compound & system & functional & result \\
\hline
single Na atom on defective monolayer h-BN (free-standing, single B vacancy) & where the atom settles on the sheet & r2SCAN+rVV10 & Bader charge of Na 0.89 e; Hirshfeld magnetic moment of Na 0.01 μ_B; total spin magnetic moment 2 μ_B; shortest Na-N distance 2.31 Å \\
Na/1H-WS$_{2}$ monolayer with one upper-face S monovacancy (one Na atom, no substrate) & landing site when arriving from above & r2SCAN+rVV10 & Bader charge of Na 0.89 e; Hirshfeld magnetic moment of Na 0.01 μ_B; total spin magnetic moment 1 μ_B; shortest Na-W distance 3.29 Å \\
low quartz (SiO$_{2}$) & Na interstitial defect paired with N substituting for O (Na$_{\mathrm{i}}$–N$_{\mathrm{O}}$), charge 0, atom: Na with 5 O at 2.19 to 2.64 Å, 1 N at 2.32 Å and 3 Si at 2.79 to 2.82 Å, part of the defect & r2SCAN & net Bader charge on Na in the ground state 0.86 e \\